Computed values

SbPO4 [P21/m] was studied in r2SCAN+rVV10, where its magnetization M equals 0.00 Bohr magnetons per atom. Within r²SCAN, the (10-14) surface of Mg2CdWO6 [R3] is found to have a surface energy σ of 1.00 J/m2. Within r2SCAN+rVV10, the (0 0 1) facet of Ag₂MgSiTe₄ [I4̄] (remark: may be polar) is found to have a surface energy σ of 0.50 J/m2. The (101̄4) facet of ordered Mg₀.₅Cd₀.₅FeTiP₃O₁₂ [R3] was studied in r2SCAN+U, where its surface energy σ equals 0.68 J/m2.